DFT results

According to DFT-PBE, trigonal ordered Mg0.5Zn0.5O (P3m1) ((0001) plane strained biaxially by +3%) has a reciprocal of the direction-averaged inverse hole effective mass of 1.236 m0.